Simulation summary

Formula, Symmetry, Functional, Remark, Maximum zone-center phonon frequency (no LO-TO splitting) [1/cm]
Pb6S5Se, P2/m, MACE-MPA-0 (machine-learned potential), without LO-TO splitting, 260
Sn2Si3CGe4, Cm, PET-OMat-S (machine-learned potential), without LO-TO splitting, 666
Ta2BP, No. 166, GGA-PBEsol, without LO-TO splitting, 640
CuInSSe, Cc, GGA-PBE, without LO-TO splitting, 284
Al5PAs4, No. 44, GGA-PBE, without LO-TO splitting, 411
Ti2NbCN2, No. 71, SevenNet-0 (machine-learned potential), without LO-TO splitting, 551
In5GaAs6, No. 8, GGA-PBE, without LO-TO splitting, 223
Cu2InAlO4, No. 164, MACE-MPA-0+D3(BJ) (machine-learned potential), without LO-TO splitting, 732
NiCuAl3, No. 164, SevenNet-l3i5 (machine-learned potential), without LO-TO splitting, 381
PtBi2, I4/mmm, MACE-MPA-0 (machine-learned potential), without LO-TO splitting, 89
VWN2, No. 44, GGA-PBEsol, without LO-TO splitting, 653
ZrNiGe2, No. 31, SevenNet-0 (machine-learned potential), without LO-TO splitting, 281
Hf2RuNi, No. 123, PET-OMat-S (machine-learned potential), without LO-TO splitting, 179
Bi2Sb2S3Te3, Cm, GGA-PBEsol, without LO-TO splitting, 236
CeOS, P3m1, MACE-MPA-0+D3(BJ) (machine-learned potential), without LO-TO splitting, 380
HfZrCN, No. 123, SevenNet-0 (machine-learned potential), without LO-TO splitting, 507